First-principles data

Q: What does r2SCAN meta-GGA give for Ba2Ag(PO4)2 in C2/m?
A: The shear modulus G is 24 GPa and the tensile modulus is 64 GPa.

Task: estimate the HSE06 hybrid DFT result for the indium nitride In3N in Pm-3m.
Answer: net magnetic moment μ 0.00 μB/atom